DFT-LDA predicts that MgCdHgTe3 (P3m1) has a hole mass (harmonic mean over directions) of 0.121 m_e, a shear modulus (Hill average) of 12.86 GPa, a Young's modulus (Hill average) of 35.25 GPa, an elastic constant C11 of 69.28 GPa and an elastic constant C12 of 37.73 GPa.
DFT (PBE) predicts that ZrSi5C6 (P3m1, #156) has a hole mass (harmonic mean over directions) of 0.298 m_e.
DFT-LDA gives ordered In0.75Ga0.25S (P3m1, #156) a hole mass (harmonic mean over directions) of 0.210 m_e.
DFT (PBE) predicts that HfSn3O8 (Immm, #71) has a hole mass (harmonic mean over directions) of 1.625 m_e.
PBE+D3(BJ) gives Cs2Li2TeSe3 (P3m1, #156) (at 0.5 GPa) (remark: doubtful) a hole mass (harmonic mean over directions) of 1.627 m_e.
LAK predicts that Ba2SrTi3O9 (Cmmm) (remark: doubtful) has a hole mass (harmonic mean over directions) of 1.218 m_e.
DFT (PBEsol) gives Li2CdSiO4 (C222_1, #20) (remark: doubtful) a hole mass (harmonic mean over directions) of 2.669 m_e.
DFT-LDA predicts that ordered In1.5Al0.5O3 (R3, #146) (under biaxial strain of +2% in the (10-10) plane, other dimensions fixed) (remark: doubtful) has a hole mass (harmonic mean over directions) of 1.574 m_e and an energy relative to the unstrained cell of 10.52 meV/atom.